{"formula": "YVS6", "case": "sheet", "xc": "PBEsol", "remark": "not the ground state; doubtful", "electronic density of states near the Fermi level (within about 0.2 eV) [states/eV per atom]": 0.300}
{"formula": "B20 PtAl", "sg": "P2₁3, #198", "xc": "PBEsol", "remark": "doubtful", "electronic density of states near the Fermi level (within about 0.2 eV) [states/eV per atom]": 0.174}
{"formula": "Pt₂GeSi", "sg": "P2₁/m, #11", "xc": "PBEsol+SOC", "electronic density of states near the Fermi level (within about 0.2 eV) [states/eV per atom]": 0.257}
{"formula": "ZrVRe", "sg": "Imma, #74", "xc": "PBE", "electronic density of states near the Fermi level (within about 0.2 eV) [states/eV per atom]": 0.592}
{"formula": "C15 LaRh2", "sg": "Fd-3m", "xc": "PBEsol", "remark": "doubtful", "electronic density of states near the Fermi level (within about 0.2 eV) [states/eV per atom]": 0.498}
{"formula": "CrTeO₆", "sg": "P4mm, #99", "xc": "SCAN", "remark": "doubtful", "electronic density of states near the Fermi level (within about 0.2 eV) [states/eV per atom]": 0.081}
{"formula": "PtCu₅", "sg": "Cmmm, #65", "xc": "LDA", "electronic density of states near the Fermi level (within about 0.2 eV) [states/eV per atom]": 0.312}
{"formula": "BaLi₂", "sg": "P6/mmm, #191", "case": "on the lattice of BaAu2", "xc": "PBE+D3", "electronic density of states near the Fermi level (within about 0.2 eV) [states/eV per atom]": 0.669, "average band velocity magnitude at EF [10⁵ m/s]": 4.281}